At the B3LYP-D4/C-PCM level, the third intermediate in the aqueous cleavage of the B-O bond of B(OH)2-OSi(OH)3 (a cluster model of borosilicate glass) by HF (1 further explicit water, etchant at 1 mol/L, associative path; at this point: adduct) shows a B–O distance to the leaving group of 1.661 Å, a B–F distance to the incoming group of 1.405 Å and an angle of the new bond relative to the bond to the leaving group of 101 degrees.
According to B3LYP-D4/C-PCM, the second intermediate in the aqueous cleavage of the B-O bond of BF2-OSi(OH)3 (a cluster model of borosilicate glass) by H2F3⁻ (3 further explicit waters, etchant at 1 mol/L, associative path; at this point: adduct) has a B–O distance to the leaving group of 1.529 Å.